DFT results

crystal, symmetry, system, theory, result, lab value
CoRu2Ni, P-6m2, -, PET-OMat-S (machine-learned potential), formation energy 0.15 eV atom⁻¹, -
tetragonal CZTSe, #121, "(001) in-plane biaxial strain of +1.6%, no out-of-plane cell relaxation", HSE06 hybrid DFT, theoretical band gap 0.51 eV, "unstrained Cu2ZnSnSe4 (kesterite, I-4): band gap 1.0 eV (approximate value)"
orthorhombic MgPb2S2Se, #71, under biaxial strain of -2.4% in the (001) plane, GGA-PBE, longest Mg bond length in the first coordination shell 2.874 Å; strain component in the direction normal to (001) 1.777 %, -
monoclinic Co3Ni5Si3Ge, #6, under +1.12% shear between [001] and [100], GFN1-xTB (tight binding), strain-induced change in total energy 0.089 meV/atom; shear stress component 0.267 GPa, -